According to HSE06+SOC, an InₓGa₁₋ₓAs (x = 0.5625)/InₓGa₁₋ₓAs (x = 0.875) heterostructure grown on InP(001) has an electron barrier from the first layer into the second of -0.135 eV, a hole barrier from the first layer into the second of -0.0962 eV, a calculated first layer's gap of 0.601 eV and a calculated second layer's gap of 0.369 eV.

According to HSE06+SOC, an AlAs₁₋ₓSbₓ (x = 0.375)/InₓAl₁₋ₓAs (x = 0.25) heterostructure grown on AlAs₀.₆₂₅Sb₀.₃₇₅(001) has an electron barrier from the first layer into the second of -0.0305 eV, a hole barrier from the first layer into the second of 0.276 eV, a calculated first layer's gap of 1.56 eV and a calculated second layer's gap of 1.80 eV.

According to a dielectric-dependent hybrid+SOC, β-Ga2O3/β-Al0.25In0.25Ga1.5O3 on β-Ga2O3(−201) has an electron barrier from the first layer into the second of 0.0993 eV, a calculated first layer's gap of 5.05 eV and a calculated second layer's gap of 5.05 eV.

At the HSE06+SOC level, an AlAs₁₋ₓSbₓ (x = 0.375)/In₀.₆₂₅Ga₀.₃₇₅As₀.₂₅P₀.₇₅ heterostructure grown on InP(001) shows an electron barrier from the first layer into the second of -0.549 eV, a hole barrier from the first layer into the second of 0.166 eV, a calculated first layer's gap of 1.52 eV and a calculated second layer's gap of 1.14 eV.